Simulation summary

beryllium zinc telluride (BeZn3Te4) (Pm, monoclinic) by r²SCAN => static relative permittivity 10
magnesium cadmium oxide (Mg3CdO4) (Pmmm, orthorhombic), +1.5% axial strain in the [100] direction by r²SCAN => static relative permittivity 17
AlP (P42/mnm), -1.5% biaxial strain in the (100) plane by SG4 => static relative permittivity 11; vs measured: unstrained AlP (zincblende, F-43m): static permittivity 9.8 (298 K)
magnesium cadmium sulfide (MgCd5S6) (Cm, monoclinic), ε_biax = -1.2% in the (010) plane by GGA-PBEsol => static relative permittivity 9
Sn2SiN4 (P2_1/m, monoclinic) by GGA-PBEsol (remark: doubtful) => static relative permittivity 13
Rb2NaIrCl6 (I4/m) by r²SCAN => static relative permittivity 7
SrCaNCl (P6_3mc, hexagonal) by r²SCAN+D4 => static relative permittivity 13
strontium silver oxide (SrAgO2) (C2/m, monoclinic) by r²SCAN+D3(BJ) (remark: doubtful) => static relative permittivity 18